DFT results

Calculations on gaseous PEt (name: ethylphosphorus) with ωB97M-V//ωB97X-D3(BJ) yield a contribution of phosphorus 3p atomic orbitals to the molecular orbital holding the excess electron in the relaxed anion of 92 % and an RMS orbital radius of the additional electron in the relaxed negative ion of 1.9 Å.